compound & symmetry & method & density [g/cm³] & energy above competing phases [meV/atom] & cohesive energy [eV/atom] & states at Fermi level [per eV per atom] & expt. \\
\hline
CeN (cerium(III) nitride) & Fm3̄m, #225 & r2SCAN & 7.81 & -163 & 6.08 & 0.88 & density = 8.09 g/cm³ (cubic, theoretical), cohesive energy = 293 kcal/mol (six-coordinate structure) \\